Computed values

| Crystal | Space group | Theory | Formation energy [eV/atom] |
|---|---|---|---|
| triclinic TaMoSe4 | P-1 | r2SCAN+rVV10 | -0.79 |